Calculated properties

* K2NbCl2Br4 in C2/m, No. 12: PBEsol+DMFT largest persistent d-electron local moment in the paramagnet 0.931 Bohr magnetons, max. d-shell μ_inst 1.641 Bohr magnetons
* rutile VO2 in P42/mnm, No. 136, Ge incorporated on the O sublattice (Ge_O), 1 in 16: DFT (r2SCAN) density of electronic states g(E) within roughly 0.4 eV on either side of the Fermi level 0.302 states/eV per atom, spin polarization near the Fermi level 99.96 %, total magnetization of the cell 12 Bohr magnetons, maximum site-projected spin moment 1.427 Bohr magnetons